NbBr2F (No. 12) was studied in rev-vdW-DF2, where its crystal density equals 4.76 g cm⁻³, its signed distance to the hull of all other phases (positive above) equals 60 meV/atom and its DOS at E_F equals 0.42 per eV per atom.
Within DFT-PBEsol, Hg2Sr2SeS3 (No. 6) is found to have a crystal density of 5.34 g cm⁻³.
Tc7MoZr2Sc2 (No. 156) was studied in DFT-r2SCAN, where its crystal density equals 8.55 g cm⁻³, its crystal binding energy relative to isolated atoms equals 6.06 eV per atom and its DOS at E_F equals 1.054 per eV per atom.
Within DFT-r2SCAN, TaHfCAs (No. 164) is found to have a crystal density of 12.43 g cm⁻³, a signed distance to the hull of all other phases (positive above) of 0 meV/atom, a crystal binding energy relative to isolated atoms of 7.12 eV per atom and a DOS at E_F of 0.15 per eV per atom.
Within r2SCAN+rVV10, GaBa2GeN (No. 11) is found to have a crystal density of 5.39 g cm⁻³, a signed distance to the hull of all other phases (positive above) of -38 meV/atom and a crystal binding energy relative to isolated atoms of 4.06 eV per atom.
Cu2Y3Si4 (No. 189) was studied in DFT-r2SCAN, where its crystal density equals 4.99 g cm⁻³, its signed distance to the hull of all other phases (positive above) equals 8 meV/atom, its crystal binding energy relative to isolated atoms equals 5.10 eV per atom and its DOS at E_F equals 0.42 per eV per atom.
Within DFT-r2SCAN, MgPbLi2S4 (No. 31) is found to have a crystal density of 3.39 g cm⁻³, a signed distance to the hull of all other phases (positive above) of 83 meV/atom and a crystal binding energy relative to isolated atoms of 3.51 eV per atom.
half-Heusler HfIrAs (F-43m) was studied in DFT-r2SCAN, where its crystal density equals 13.05 g cm⁻³, its signed distance to the hull of all other phases (positive above) equals -50 meV/atom, its crystal binding energy relative to isolated atoms equals 6.45 eV per atom and its DOS at E_F equals 0.01 per eV per atom.
Ir2TiLi (No. 123) was studied in DFT-r2SCAN, where its crystal density equals 13.65 g cm⁻³, its signed distance to the hull of all other phases (positive above) equals 15 meV/atom, its crystal binding energy relative to isolated atoms equals 5.83 eV per atom and its DOS at E_F equals 0.37 per eV per atom.
In4MgNa2 (No. 166) was studied in DFT-r2SCAN, where its crystal density equals 4.88 g cm⁻³, its crystal binding energy relative to isolated atoms equals 2.03 eV per atom and its DOS at E_F equals 0.352 per eV per atom.
β-PtO2 was studied in r2SCAN+rVV10, where its crystal density equals 11.84 g cm⁻³, its signed distance to the hull of all other phases (positive above) equals -195 meV/atom and its crystal binding energy relative to isolated atoms equals 4.61 eV per atom. When PtO2 (P-3m1) is measured, the density is 10.2 g/cm³.
PbLiSb (No. 129) was studied in DFT-r2SCAN, where its crystal density equals 7.16 g cm⁻³, its signed distance to the hull of all other phases (positive above) equals -13 meV/atom and its crystal binding energy relative to isolated atoms equals 2.69 eV per atom.
Within DFT-r2SCAN, TaGe2 (No. 180) is found to have a crystal density of 11.26 g cm⁻³, a signed distance to the hull of all other phases (positive above) of 26 meV/atom, a crystal binding energy relative to isolated atoms of 5.44 eV per atom and a DOS at E_F of 0.39 per eV per atom. When TaGe2 (P6222) is measured, the density is 11.28 g/cm³ (CrSi2 type, pycnometric).
Within DFT-r2SCAN, barytocalcite BaCaC2O6 is found to have a crystal density of 3.70 g cm⁻³, a signed distance to the hull of all other phases (positive above) of -3 meV/atom and a crystal binding energy relative to isolated atoms of 6.08 eV per atom. Experimentally, it has a density of 3.7 g/cm³ (barytocalcite).
Within DFT-r2SCAN, defect chalcopyrite Ga2ZnSe4 is found to have a crystal density of 5.11 g cm⁻³, a signed distance to the hull of all other phases (positive above) of -26 meV/atom and a crystal binding energy relative to isolated atoms of 3.24 eV per atom. Measurements on it find a density of 5.21 g/cm³ (defect chalcopyrite, structure uncertain).
Ag2YLiP2 (No. 164) was studied in r2SCAN+rVV10, where its crystal density equals 5.95 g cm⁻³, its signed distance to the hull of all other phases (positive above) equals 90 meV/atom and its crystal binding energy relative to isolated atoms equals 3.97 eV per atom.
MgRhH (I4/mmm) was studied in r2SCAN+rVV10, where its crystal density equals 6.52 g cm⁻³, its signed distance to the hull of all other phases (positive above) equals -44 meV/atom, its crystal binding energy relative to isolated atoms equals 3.78 eV per atom and its DOS at E_F equals 0.21 per eV per atom.
Within DFT-r2SCAN, Be3NiFe (No. 63) (no spin) is found to have a crystal density of 5.54 g cm⁻³, a crystal binding energy relative to isolated atoms of 4.27 eV per atom and a DOS at E_F of 0.454 per eV per atom.
Within DFT-r2SCAN, InLi6Sb (No. 123) is found to have a crystal density of 3.21 g cm⁻³, a signed distance to the hull of all other phases (positive above) of 31 meV/atom, a crystal binding energy relative to isolated atoms of 2.29 eV per atom and a DOS at E_F of 0.24 per eV per atom.
antiperovskite Sc3InN (Pm-3m) was studied in DFT-r2SCAN, where its crystal density equals 4.96 g cm⁻³, its signed distance to the hull of all other phases (positive above) equals -111 meV/atom, its crystal binding energy relative to isolated atoms equals 5.12 eV per atom and its DOS at E_F equals 0.47 per eV per atom.
Within r2SCAN+rVV10, PdCs2P2 (No. 63) is found to have a crystal density of 4.63 g cm⁻³, a signed distance to the hull of all other phases (positive above) of -95 meV/atom and a crystal binding energy relative to isolated atoms of 3.29 eV per atom.
Within r2SCAN+rVV10, Be(BF4)F (C2) is found to have a crystal density of 2.11 g cm⁻³ and a crystal binding energy relative to isolated atoms of 5.30 eV per atom.
RbB2F7 (No. 8) was studied in r2SCAN+rVV10, where its crystal density equals 2.91 g cm⁻³, its signed distance to the hull of all other phases (positive above) equals 8 meV/atom and its crystal binding energy relative to isolated atoms equals 5.13 eV per atom.
PdCl2 (No. 58) was studied in DFT-r2SCAN, where its crystal density equals 3.77 g cm⁻³, its signed distance to the hull of all other phases (positive above) equals 38 meV/atom and its crystal binding energy relative to isolated atoms equals 2.86 eV per atom. Experimentally, it has a density of 4 g/cm³ (orthorhombic, 291 K). Experimentally, PdCl2 (phase not stated) has a cohesive energy of 2.83 eV per atom (heats of formation).
Within DFT-r2SCAN, InPbBr3 (No. 63) is found to have a crystal density of 5.34 g cm⁻³, a signed distance to the hull of all other phases (positive above) of 3 meV/atom and a crystal binding energy relative to isolated atoms of 2.78 eV per atom.
Ca3SnN (Pm-3m) was studied in r2SCAN+rVV10, where its crystal density equals 3.64 g cm⁻³, its crystal binding energy relative to isolated atoms equals 3.97 eV per atom and its DOS at E_F equals 0.602 per eV per atom.
Within DFT-r2SCAN, ThAuSn (P63/mmc) is found to have a crystal density of 11.95 g cm⁻³, a signed distance to the hull of all other phases (positive above) of 65 meV/atom, a crystal binding energy relative to isolated atoms of 4.89 eV per atom and a DOS at E_F of 0.64 per eV per atom.
Within DFT-r2SCAN, CaNaSbO4 (No. 26) is found to have a crystal density of 4.65 g cm⁻³, a signed distance to the hull of all other phases (positive above) of 10 meV/atom and a crystal binding energy relative to isolated atoms of 4.68 eV per atom.
Within DFT-r2SCAN, Pt4CsGe4 (No. 87) is found to have a crystal density of 10.78 g cm⁻³, a signed distance to the hull of all other phases (positive above) of 26 meV/atom, a crystal binding energy relative to isolated atoms of 4.79 eV per atom and a DOS at E_F of 0.15 per eV per atom.
Within r2SCAN+D4, SiHI (No. 11) is found to have a crystal density of 3.16 g cm⁻³ and a signed distance to the hull of all other phases (positive above) of 61 meV/atom.
Within r2SCAN+rVV10, Pd10CaSrH (No. 65) is found to have a crystal density of 9.03 g cm⁻³, a signed distance to the hull of all other phases (positive above) of 44 meV/atom, a crystal binding energy relative to isolated atoms of 4.25 eV per atom and a DOS at E_F of 0.86 per eV per atom.
Pt4CoCeSi (No. 123) was studied in DFT-r2SCAN, where its crystal density equals 14.71 g cm⁻³, its crystal binding energy relative to isolated atoms equals 5.86 eV per atom and its DOS at E_F equals 0.395 per eV per atom.